diindium monoxide (space group P6_3mc), on the lattice of Sc2O | MS-PBEl | average DOS within approximately ±0.2 eV of the Fermi level 0.297 states/eV per atom
MgSnTe2 (space group R-3m), at 2 GPa | r2SCAN+SOC | average DOS within approximately ±0.2 eV of the Fermi level 0.024 states/eV per atom
iron monosulfide (space group P4/nmm), +1% uniaxial strain along [100] | HSE06+D3(BJ) | average DOS within approximately ±0.2 eV of the Fermi level 0.279 states/eV per atom | ⟨vF⟩ 4.907 10⁵ m/s | elastic strain energy 0.391 meV/atom | σ_uniaxial (tensile > 0) 0.629 GPa
SrPtCuZn (space group R3m), +2.4% uniaxial strain along [1-100] | AM05 | average DOS within approximately ±0.2 eV of the Fermi level 0.396 states/eV per atom | ⟨vF⟩ 6.172 10⁵ m/s
α-elemental tin (space group Fd-3m), -3% uniaxial strain along [110], other dimensions held | LDA | average DOS within approximately ±0.2 eV of the Fermi level 0.080 states/eV per atom
AgCu2Al (space group P4/mmm) | PBEsol+SOC | average DOS within approximately ±0.2 eV of the Fermi level 0.275 states/eV per atom | ⟨vF⟩ 10.59 10⁵ m/s
CaAg2Zn2 (space group I4/mmm) | PBEsol+U | average DOS within approximately ±0.2 eV of the Fermi level 0.440 states/eV per atom
Cu2ZnSnSeTe3 (space group Cm), +2% biaxial strain in the (001) plane | AM05 | average DOS within approximately ±0.2 eV of the Fermi level 0.090 states/eV per atom
TaPd5 (space group Cmmm), +0.8% biaxial strain in the (010) plane | r2SCAN | average DOS within approximately ±0.2 eV of the Fermi level 0.485 states/eV per atom | elastic strain energy 1.434 meV/atom | average in-plane normal stress (+ tensile, − compressive) 1.933 GPa
fluorite-type nickel disilicide, +3.6% biaxial strain in the (111) plane | HSE12s | average DOS within approximately ±0.2 eV of the Fermi level 0.265 states/eV per atom | ⟨vF⟩ 7.794 10⁵ m/s | elastic strain energy 30.77 meV/atom | average in-plane normal stress (+ tensile, − compressive) 10.50 GPa
Ti3Nb3Si4 (space group Amm2) | GAM | average DOS within approximately ±0.2 eV of the Fermi level 0.358 states/eV per atom
Au3Cu2 (space group Immm) | HSE06 | average DOS within approximately ±0.2 eV of the Fermi level 0.221 states/eV per atom
AgIr7 (space group P4/mmm) | PBEsol | average DOS within approximately ±0.2 eV of the Fermi level 0.857 states/eV per atom
TaCuGa2 (space group P4/mmm) | r2SCAN-L | average DOS within approximately ±0.2 eV of the Fermi level 0.214 states/eV per atom | ⟨vF⟩ 7.866 10⁵ m/s
HfCuSi2 (space group P4/nmm), -2.4% biaxial strain in the (001) plane | WC | average DOS within approximately ±0.2 eV of the Fermi level 0.345 states/eV per atom
MgTiPt2 (space group P4/mmm) | SCAN+rVV10 | average DOS within approximately ±0.2 eV of the Fermi level 0.327 states/eV per atom | spin polarization near the Fermi level 28.43 % | maximum spin magnetic moment on a single atom 0.475 μ_B
SnTi2Se6 (space group C2/m) | rVV10 | average DOS within approximately ±0.2 eV of the Fermi level 0.270 states/eV per atom
PrAgO (space group P4/nmm) | PBEsol+SOC | average DOS within approximately ±0.2 eV of the Fermi level 2.172 states/eV per atom | maximum spin magnetic moment on a single atom 1.814 μ_B | maximum on-site orbital magnetic moment (absolute value) 1.835 μ_B
RhSn2 (space group Fm-3m), +1% biaxial strain in the (001) plane | PBEsol | average DOS within approximately ±0.2 eV of the Fermi level 0.391 states/eV per atom | ⟨vF⟩ 8.284 10⁵ m/s | elastic strain energy 1.957 meV/atom | average in-plane normal stress (+ tensile, − compressive) 1.532 GPa
AlBNP (space group Pmm2), +2.4% uniaxial strain along [001], other dimensions held | optB86b-vdW | average DOS within approximately ±0.2 eV of the Fermi level 0.182 states/eV per atom | ⟨vF⟩ 7.877 10⁵ m/s
CaInGe (space group P3m1) | BEEF-vdW | average DOS within approximately ±0.2 eV of the Fermi level 0.396 states/eV per atom | ⟨vF⟩ 5.855 10⁵ m/s
Hf3LiAl2 (space group P4/mmm) | LDA | average DOS within approximately ±0.2 eV of the Fermi level 0.732 states/eV per atom
Cd2Ag3 (space group Immm), -4.5% uniaxial strain along [001], other dimensions held | vdW-DF3-opt1 | average DOS within approximately ±0.2 eV of the Fermi level 0.278 states/eV per atom
SrMg2Sn2 (space group I4/mmm), -1.2% uniaxial strain along [110] | r2SCAN | average DOS within approximately ±0.2 eV of the Fermi level 0.298 states/eV per atom | elastic strain energy 0.658 meV/atom | σ_uniaxial (tensile > 0) -0.599 GPa